First-principles data

- HfZr2N3 (P-3m1): r2SCAN formation enthalpy -1.92 eV/atom
- Cr₄₇Ge₁₆ (No. 115), spin-restricted: r2SCAN mass density 8.00 g/cm^3, cohesive energy Ec 3.47 eV/atom, density of states at the Fermi energy 0.739 per eV per atom
- CaTiPd6 (P4/mmm): r2SCAN formation enthalpy -0.60 eV/atom
- Sc₂Pt₅Ga (No. 55): r2SCAN net magnetization 0.00 Bohr magnetons per atom